Computed values

Within DFT-LDA, orthorhombic MnO3Tb (remark: the same as without the splitting, since it is a metal in LDA) is found to have a highest Γ-point phonon frequency including LO-TO splitting of 617 cm^-1.
AlN3Ti4 (space group P63/mmc) was studied in r²SCAN+D4 (remark: the same as without the splitting, since it is a metal in r²SCAN+D4), where its highest Γ-point phonon frequency including LO-TO splitting equals 620 cm^-1.